First-principles data

1. Ti₄PdS₈ in C2/m: r2SCAN DOS at the Fermi level 0.20 per eV per atom
2. Au₃MgLa₂Ge₄ in P4̄m2: r2SCAN L* value 77, color coordinate a* 0.00, CIELAB b* 0.00, C* 1
3. Pd₃Sc₄ in R3̄m: r2SCAN DOS at the Fermi level 0.71 per eV per atom
4. C₁₃H₁₈O₂S₅ in C2/c: r2SCAN+rVV10 nearest-neighbour C–H distance 1.09 Å, nearest-neighbour C–O distance 1.21 Å, nearest-neighbour spacing d(C–C) 1.37 Å, nearest-neighbour C–S distance 1.65 Å
5. Ir₂TiHf in Cmcm: r2SCAN spectral reflectance R(λ) at 450 nm 48 %, spectral reflectance R(λ) at 550 nm 52 %, spectral reflectance R(λ) at 633 nm 54 %, spectral reflectance R(λ) at 650 nm 54 %
6. C₁₁H₁₆ClNO₂ in P1̄: r2SCAN+rVV10 shifted to the HSE06 gap E_onset (direct absorption, α = 1/μm) 4.42 eV, theoretical offset of the absorption onset above the band gap 0.00 eV, E_onset (direct absorption, α = 10/μm) 4.46 eV, α at 589 nm (direct transitions only) 0.00 per μm, ideal solar cell efficiency for a 0.5 μm thick absorber with direct absorption only 0.0 %
7. Sr2GaSnP in P21/m: HSE06 theoretical VBM–CBM gap 0.19 eV
8. LaMoP₂O₈ in P3̄m1: r2SCAN+U theoretical smallest direct gap 3.79 eV